Calculated properties

formula & symmetry & functional & result \\
\hline
LiAg7O4 & R-3m & PBEsol & hole effective mass (harmonic mean over directions) 0.445 m_0 \\
monoclinic Al₂GaBP₄ & Cm & PBE & average electron effective mass 0.56 m_0 \\